| Crystal | System | Theory | Remark | Shortest Si-Si bond distance [angstrom] | Longest Si–Si bond [angstrom] | d(Si–O_ads) [angstrom] |
|---|---|---|---|---|---|---|
| bare Si(100) in the p(2×2) buckled-dimer reconstruction | surface Si atom (bonded to 3 Si, and to O of the adsorbate; 0.3 Å below the adsorbate-free surface's top heavy atom) beside reacted HCOOH (split into CHO2 (on Si) and H (on Si)), at a coverage of 0.85/nm² | r2SCAN+rVV10 | other products may be lower | 2.35 | 2.41 | 1.72 |